{"formula": "vanadium tantalum niobium carbide (VTa4NbC6)", "sg": "P3m1", "xc": "r²SCAN+rVV10", "near-Fermi-level density of states (DOS, window half-width ≈ 0.4 eV) [states/eV per atom]": 0.342}
{"formula": "indium telluride (In3Te4)", "sg": "R-3m", "case": "Ir(In) defect (site 2 of 2), sublattice concentration 1/12", "xc": "BEEF-vdW", "near-Fermi-level density of states (DOS, window half-width ≈ 0.4 eV) [states/eV per atom]": 0.275}
{"formula": "lanthanum palladium arsenide (La2PdAs)", "sg": "Cmcm", "case": "neutral Pd(As) defect, supercell size: 32 atoms", "xc": "PBEsol", "near-Fermi-level density of states (DOS, window half-width ≈ 0.4 eV) [states/eV per atom]": 0.680}
{"formula": "Hf4SnGe", "sg": "P4/mcc", "case": "neutral H interstitial, 24-atom cell", "xc": "r²SCAN+SOC", "near-Fermi-level density of states (DOS, window half-width ≈ 0.4 eV) [states/eV per atom]": 0.389}
{"formula": "Mn-Fe-Pt-Ga compound MnFePt4Ga2", "sg": "P4/mmm", "case": "Al(Fe) defect, sublattice concentration 1/4", "xc": "r²SCAN+rVV10", "near-Fermi-level density of states (DOS, window half-width ≈ 0.4 eV) [states/eV per atom]": 0.352, "DOS spin polarization near E_F [%]": -31.69, "total spin moment m_s of the cell [μB]": 28.46, "highest spin magnetic moment among all atomic sites [μB]": 4.097}
{"formula": "Zr3AlC2 MAX phase", "case": "Ru(Al) defect, sublattice concentration 1/6", "xc": "r²SCAN-L", "near-Fermi-level density of states (DOS, window half-width ≈ 0.4 eV) [states/eV per atom]": 0.359}
{"formula": "YCd3", "sg": "Immm", "xc": "r2SCAN", "near-Fermi-level density of states (DOS, window half-width ≈ 0.4 eV) [states/eV per atom]": 0.306}
{"formula": "Ba-Mg-Sn-Bi compound Ba2Mg4Sn3Bi", "sg": "P-4m2", "case": "neutral V(Mg) defect (site 2 of 3), supercell size: 30 atoms", "xc": "PBEsol", "remark": "doubtful", "near-Fermi-level density of states (DOS, window half-width ≈ 0.4 eV) [states/eV per atom]": 0.312}
{"formula": "Sc4As3Se", "sg": "Cmmm", "case": "I substituting for Se, 1 in 4", "xc": "r2SCAN", "near-Fermi-level density of states (DOS, window half-width ≈ 0.4 eV) [states/eV per atom]": 0.313}
{"formula": "tin germanide (Sn5Ge9)", "sg": "Imm2", "case": "As(Ge) defect (site 7 of 9), sublattice concentration 1/18", "xc": "r2SCAN", "near-Fermi-level density of states (DOS, window half-width ≈ 0.4 eV) [states/eV per atom]": 0.161}
{"formula": "Mo-Ru-Ag-Al compound Mo5RuAgAl", "sg": "Pmm2", "xc": "HSE06", "near-Fermi-level density of states (DOS, window half-width ≈ 0.4 eV) [states/eV per atom]": 0.449}
{"formula": "calcium lanthanum silver silicide (CaLaAg4Si4)", "sg": "P4/mmm", "case": "As(Si) defect (site 1 of 2), sublattice concentration 1/16", "xc": "HSE06", "near-Fermi-level density of states (DOS, window half-width ≈ 0.4 eV) [states/eV per atom]": 0.220}